Computed values

With rev-vdW-DF2, we obtain for B at a subsurface interstitial site of the Co/Si-terminated CoSi2(110) surface (1.2 boron atoms per nm², in the most stable of the sites lying 2.15 to 4.3 Å under the surface) a height of B above the clean surface's top atoms of -2.72 Å, a distance from B to the nearest Co of 1.98 Å, a distance from B to the nearest Si of 1.99 Å and a Bader charge of B of -0.69 e.